Computed values

Task: estimate the r2SCAN meta-GGA result for neutral Li at an interstitial site (Li_{i}) in Mo2FeCsO8 in P-3 (cell size N_atoms = 36) (remark: not the ground state).
Answer: displacement d_max of the most displaced host atom 0.314 angstrom

Task: estimate the DFT (PBEsol) result for a neutral Cu vacancy (3-fold site) in MnCu2TeO6 in R3 (40-atom cell) (remark: doubtful: the cells may differ in a second way, such as a distortion that only some of them made, so their differences needn't come from the stated change).
Answer: displacement d_max of the most displaced host atom 0.613 angstrom

Task: estimate the r2SCAN meta-GGA result for neutral Li at an interstitial site (Li_{i}) in TlGeSbBr6 in P312 (cell size N_atoms = 27).
Answer: displacement d_max of the most displaced host atom 0.346 angstrom

Task: estimate the r2SCAN meta-GGA result for a neutral O interstitial (O_{i}) in AgSO4 in P-1 (cell size N_atoms = 36).
Answer: displacement d_max of the most displaced host atom 0.760 angstrom

Q: What does r2SCAN meta-GGA give for a neutral H interstitial in Ca6LaTe8 in I4/mmm (30-atom cell)?
A: The displacement d_max of the most displaced host atom is 0.138 angstrom.

Task: estimate the r2SCAN meta-GGA result for a neutral Si vacancy (site 7 of 7) in Si7Ge3Sn4 in P1 (28-atom cell).
Answer: displacement d_max of the most displaced host atom 2.322 angstrom

Task: estimate the r2SCAN meta-GGA result for neutral B at an interstitial site (B_{i}) in Rh6MnCr in P-6m2 (cell size N_atoms = 24).
Answer: displacement d_max of the most displaced host atom 0.222 angstrom

Task: estimate the HSE06 hybrid DFT result for a neutral Y interstitial (Y_{i}) in Y2FrF7 in Cmmm (cell size N_atoms = 30).
Answer: displacement d_max of the most displaced host atom 0.544 angstrom

Task: estimate the r²SCAN+D3(BJ) result for a neutral Ta interstitial in HfTaSSe3 in P3m1 (24-atom cell).
Answer: displacement d_max of the most displaced host atom 0.405 angstrom

Task: estimate the DFT (PBEsol) result for a neutral As interstitial (As_{i}) in USAs in P4/nmm (cell size N_atoms = 24).
Answer: displacement d_max of the most displaced host atom 2.025 angstrom

Task: estimate the r2SCAN meta-GGA result for a neutral Ba vacancy (VBa) (13-fold site) in BiBa4TeO in Cmcm (cell size N_atoms = 28).
Answer: displacement d_max of the most displaced host atom 0.211 angstrom

Q: What does r2SCAN meta-GGA give for a neutral K interstitial in KNaTiF6 in P312 (27-atom cell)?
A: The displacement d_max of the most displaced host atom is 0.483 angstrom.

Task: estimate the r2SCAN meta-GGA result for neutral Cu at an interstitial site (Cu_{i}) in Sn2CdPbSe4 in P-1 (cell size N_atoms = 32).
Answer: displacement d_max of the most displaced host atom 0.314 angstrom

Q: What does HSE06 hybrid DFT give for neutral Ar at an interstitial site (Ar_{i}) in FeBa3O4 in R-3c (cell size N_atoms = 32)?
A: The displacement d_max of the most displaced host atom is 0.547 angstrom.

Q: What does r2SCAN meta-GGA give for neutral Cu at an interstitial site (Cu_{i}) in ordered In0.2Ga0.4Al0.4P in I-4m2 (cell size N_atoms = 30)?
A: The displacement d_max of the most displaced host atom is 0.063 angstrom.

Task: estimate the r2SCAN meta-GGA result for a neutral H interstitial (H_{i}) in RhSrKH6 in F-43m (cell size N_atoms = 36).
Answer: displacement d_max of the most displaced host atom 0.336 angstrom

Task: estimate the r2SCAN meta-GGA result for neutral B at an interstitial site (B_{i}) in PdBaSb2 in P21/m (cell size N_atoms = 32).
Answer: displacement d_max of the most displaced host atom 0.980 angstrom

Task: estimate the r2SCAN meta-GGA result for a neutral Fe interstitial (Fe_{i}) in alpha-MoFeO4 (cell size N_atoms = 24) (remark: doubtful).
Answer: displacement d_max of the most displaced host atom 0.462 angstrom

Q: What does r2SCAN meta-GGA give for a neutral N interstitial (N_{i}) in ZnBa2NAs in P21/m (cell size N_atoms = 30)?
A: The displacement d_max of the most displaced host atom is 0.595 angstrom.

Task: estimate the r2SCAN meta-GGA result for a neutral Si vacancy (site 1 of 8) in HfTiNi2Si8 in P1 (36-atom cell).
Answer: displacement d_max of the most displaced host atom 2.427 angstrom

Task: estimate the r2SCAN meta-GGA result for a neutral Li vacancy (VLi) (6-fold site) in RuLi4H6 in R-3c (cell size N_atoms = 44) (remark: doubtful).
Answer: displacement d_max of the most displaced host atom 0.167 angstrom

Q: What does r2SCAN meta-GGA give for neutral antisite Al on the Au sublattice (AlAu) (site 1 of 3) in AlAu3Ba4 in Pmm2 (cell size N_atoms = 32)?
A: The displacement d_max of the most displaced host atom is 0.221 angstrom.

Q: What does r2SCAN meta-GGA give for neutral H at an interstitial site (H_{i}) in CdMg2O3 in Cc (cell size N_atoms = 36)?
A: The displacement d_max of the most displaced host atom is 0.410 angstrom.

Q: What does r2SCAN meta-GGA give for neutral H at an interstitial site (H_{i}) in Zn2MnO3 in Cc (cell size N_atoms = 36)?
A: The displacement d_max of the most displaced host atom is 0.361 angstrom.

Q: What does HSE06 hybrid DFT give for a neutral S interstitial in BaZnS2O8 in P-3 (36-atom cell)?
A: The displacement d_max of the most displaced host atom is 0.873 angstrom.

Q: What does r2SCAN meta-GGA give for a neutral Sc interstitial (Sc_{i}) in HfSc2MgO6 in R3 (cell size N_atoms = 40)?
A: The displacement d_max of the most displaced host atom is 0.428 angstrom.

Task: estimate the r2SCAN meta-GGA result for neutral O at an interstitial site (O_{i}) in Zn3Pt2Sr in P6/mmm (cell size N_atoms = 36).
Answer: displacement d_max of the most displaced host atom 0.135 angstrom

Task: estimate the r2SCAN meta-GGA result for a neutral Na interstitial (Na_{i}) in NaCs2AsBr6 in Fm-3m (cell size N_atoms = 30).
Answer: displacement d_max of the most displaced host atom 1.133 angstrom

Q: What does r2SCAN meta-GGA give for a neutral H interstitial in YbPd2Si2 in I4/mmm (25-atom cell)?
A: The displacement d_max of the most displaced host atom is 0.061 angstrom.

Q: What does r2SCAN meta-GGA give for a neutral As interstitial (As_{i}) in Sr5Si2As in I4/mcm (cell size N_atoms = 32)?
A: The displacement d_max of the most displaced host atom is 0.344 angstrom.

Task: estimate the r2SCAN meta-GGA result for neutral O at an interstitial site (O_{i}) in ordered Mg0.75Zn0.25Ga in P-1 (cell size N_atoms = 32).
Answer: displacement d_max of the most displaced host atom 0.511 angstrom

Q: What does HSE06 hybrid DFT give for neutral Cu at an interstitial site (Cu_{i}) in MoLa3O6 in R-3 (cell size N_atoms = 40) (remark: not the ground state)?
A: The displacement d_max of the most displaced host atom is 0.342 angstrom.